Simulation summary

Calculations on N on O's site in amorphous Ga-Zn oxide (Ga:Zn = 2:1) with HISS (remark: a learned potential made the glass; not checked against measurements, and a related check on crystals missed) yield a σ(ΔE_rxn) over sites for filling V_O from ½N2 (q = 0 → -1, EF = EC) of 0.58 eV and a σ(ΔE_rxn) over sites for filling V_O from ½N2 (q = +2 → -1, EF = EC) of 0.85 eV.
With HSE06 (relaxed in HSE06), we obtain for amorphous indium zinc oxide (1:3 In:Zn) with one O replaced by F (remark: a learned potential made the glass; not checked against measurements; the sites that gave a value needn't be typical) a σ(ΔE_rxn) over sites for filling V_O from ½F2 (q = 0 → +1, EF = EC) of 0.31 eV.